Calculated properties

KNa2BiBr6 (#146), (0001)-plane biaxial strain: -0.8% by MACE-MPA-0 (machine-learned potential) (remark: without LO-TO splitting) → maximum zone-center phonon frequency (no LO-TO splitting) 161 1/cm